DFT results

[HSE06] MgAlH4(BH4) (P2, #3): theoretical minimum direct energy gap = 4.91 eV